S2Se3Sn3Te (P3m1) | r2SCAN+D3(BJ) | electronic DOS in a window of about ±0.2 eV centered on the Fermi energy: 0.141 states/eV per atom
Al5As4Sb (I-4m2), -0.5% uniaxial strain along [001] | MS1 | energy difference ΔE with respect to the unstrained lattice: 0.150 meV per atom | uniaxial stress (tension positive): -0.377 GPa
In2Ga3AsP4 (R3m) | r²SCAN | E_form: -0.41 eV atom⁻¹
Cd4Co (I4/m) | r²SCAN | electronic DOS in a window of about ±0.2 eV centered on the Fermi energy: 0.370 states/eV per atom
Ag3FrS2 (P-3m1) | HSE06 | theoretical minimum direct band gap: 3.245 eV
TiW4 (I4/m) | PBEsol | electronic DOS in a window of about ±0.2 eV centered on the Fermi energy: 0.549 states/eV per atom | G_Hill: 117.3 GPa | Young's modulus (Voigt–Reuss–Hill average): 307.8 GPa | stiffness matrix element C11: 428.5 GPa | stiffness matrix element C12: 208.2 GPa | stiffness matrix element C13: 178.4 GPa
Cd3S4Sn (P4/mmm) | LDA | E_form: -0.58 eV atom⁻¹
Ag2GeHgS2Te2 (C2) | GW (G0W0 from r2SCAN) | theoretical band gap: 0.64 eV
IO3Rb (Pmn21) | PBEsol+D3(BJ) (remark: without LO-TO splitting) | ω_max(Γ): 692 cm-1
FHOZn (Pnma), +4.5% shear strain between [100] and [010] | LDA | energy difference ΔE with respect to the unstrained lattice: 1.940 meV per atom | shear stress τ: 1.532 GPa
BaNiO2 (Cmcm), +1.2% shear strain between [001] and [010] | HSE06 | theoretical band gap: 2.77 eV
Ba3S9SrTa2 (P-3m1) | vdW-DF | directional harmonic mean hole mass ⟨1/mh*⟩⁻¹: 0.829 m_e
CrLa2MoO8 (C2), +2% uniaxial strain along [001] | SevenNet-0 (machine-learned potential) | min. optical phonon freq. at Γ (imag. as negative): 19.02 cm-1
InAlTe2 (I4/mcm) | SG4 | E_form: -0.31 eV atom⁻¹
MgRh5 (Cmmm) | LDA | electronic DOS in a window of about ±0.2 eV centered on the Fermi energy: 1.184 states/eV per atom
AlAsC2Nb4 (P-6m2) | PBEsol | min. optical phonon freq. at Γ (imag. as negative): 100.3 cm-1 | phonon-induced electrical resistivity parallel to the basal plane at room temperature: 15.44 uOhm cm | phonon-limited resistivity along the c axis at room temperature: 72.73 uOhm cm | electron-phonon coupling constant λ: 0.364 | mean free path le of conduction electrons at room temperature: 7.548 nm